Within r2SCAN meta-GGA, Sc6N5 (C2/m) is found to have a λ_ep⟨(ħω)²⟩ with the r²SCAN functional of 467 meV² and an α²F-weighted log-average phonon energy from r2SCAN of 45.8 meV.
Within phonons alone in r²SCAN, at 300 K, ScBe2C2 (P-3m1) is found to have a r2SCAN electron mean free path at 300 K of 9.7 nm.
Within r²SCAN+U, FeSbO₃ (Pnma) is found to have a cell volume per atom of 12 Å3/atom.
Sr₂AuTe (Cmcm) was studied in r²SCAN+rVV10, where its K_0 equals 36 GPa.
Within phonons alone in PBEsol, with the spins held in order, at 300 K, Mn₂Fe₃Al₃ (Cmmm) is found to have an electron-phonon resistivity ρ_e-ph at T = 300 K of 40.82 μΩ-cm and a phonon-limited electron mean free path at 300 K of 6.8 nm.
Within r2SCAN meta-GGA, WBe₂(001) surface (I4/mmm) is found to have a surface formation energy of 2.1 J/m2.
YBiTe₃ (R3̄m) (temperature: 300) was studied in derived from AMSET without the carriers' screening of phonons (r²SCAN's bands fitted to HSE06's, with spin-orbit coupling), and from the phonons' Boltzmann equation (r²SCAN+rVV10), where its maximum p-type thermoelectric figure of merit at 600 K (κ_L scaled from 300 K) equals 0.29.
Within r²SCAN+U, Fe₈O₉ (P1̄) is found to have a Λ_50 (r2SCAN+U phonon BTE, 300 K) of 29.9 nm, a four-phonon scattering fraction for heat-carrying modes at 300 K from the Boltzmann transport equation with r2SCAN+U of 4.9 % and a proportion of r2SCAN+U κ_lat remaining with grain-boundary scattering in 50 nm grains at 300 K of 64 %.
Within r²SCAN+rVV10, Ag₂GeTe₂Se (Cmc2₁) is found to have a net magnetic moment μ of 0.0 μ_B/atom.
Within r²SCAN+rVV10, CdPo (F4̄3m) is found to have an elastic shear modulus of 11 GPa and an E of 30 GPa.
Within r2SCAN meta-GGA, CoFe₂S₃ (Imm2) is found to have a K_0 of 68 GPa.
Be₂PdS₃ (P4₂/mmc) (temperature: 300) was studied in r2SCAN meta-GGA, where its largest principal value of the r2SCAN BTE lattice thermal conductivity tensor at 300 K equals 63.70 W/m·K, its Tr(κ_L)/3 of the isotopically pure material at 300 K (BTE, r2SCAN functional) equals 52.41 W/m·K, its four-phonon contribution to the total scattering rate of heat-carrying phonons at 300 K (BTE, r2SCAN) equals 5.0 %, its κ-weighted median phonon MFP (r2SCAN, BTE, 300 K) equals 113.8 nm, its r2SCAN-BTE κ_l ∥ a at 300 K equals 63.70 W/m·K and its κ_lat,b (300 K, BTE, r2SCAN) equals 63.70 W/m·K.
Cu₅GaTe₄(111) surface (I4̄2m) was studied in r²SCAN+rVV10 (remark: perhaps lowered by a distortion), where its surface formation energy equals 0.3 J/m2.
Within phonons at Γ and the response to a field (r²SCAN), Li₂CdCl₄ (P4₁22) (temperature: 600, bands: hse06, carriers: electrons, doping: 19) is found to have an ε_static as supplied to AMSET of 7.1 and a polar phonon effective energy ħω_eff of 36 meV.
FeTaO₄ (P2₁/c) was studied in r²SCAN+U, where its crystallographic density D_x equals 7.45 g cm⁻³ and its decomposition energy ΔE_d (compound minus competing phases) equals 27 meV atom⁻¹.
W₂TeSeS₂ (Cm) was studied in r²SCAN+rVV10, where its largest principal value of the r2SCAN BTE lattice thermal conductivity tensor at 300 K equals 45.86 W/m·K.
Ru₅Si₃ (Pbam) (spin-orbit: if heavy) was studied in isotropic Eliashberg theory in r²SCAN, where its isotropic Migdal–Eliashberg critical temperature equals 4.5 K.
Ga₂BiSb₂ (P3m1) was studied in r2SCAN meta-GGA, where its net magnetic moment μ equals 0.0 μ_B/atom.
Within r²SCAN+rVV10, the (11-20) surface of ScRhO3 (R3c) is found to have an IP of 5.3 eV.
Within r²SCAN+rVV10, HfOS (I4/m) is found to have an elastic shear modulus of 44 GPa and an E of 115 GPa.
Within r²SCAN+rVV10, the (0001) surface of LaInS2 (R-3m) (remark: may be polar) is found to have a surface formation energy of 0.7 J/m2.
Y₂W₃O₁₂ (Pba2) was studied in DD-r²SCANH with spin-orbit coupling, where its DD-r²SCANH direct–fundamental gap difference E_g,dir − E_g equals 0.02 eV.
Within r²SCAN with independent particles and HSE06's gap, at long wavelengths, Pb₆Lu₂O₉ (Cccm) is found to have an independent-particle birefringence Δn in the long-wavelength limit of 0.085 and an independent-particle refractive index in the long-wavelength limit of 2.30.
Within HSE06 hybrid DFT, PbTi₃O₇ (P2₁/m) is found to have a high-frequency dielectric constant of 5.35, a lowest optical phonon frequency ω_opt(Γ) of 50 cm^-1 and a frequency of the highest optical mode at the Γ point (LO–TO splitting included) of 931 cm^-1.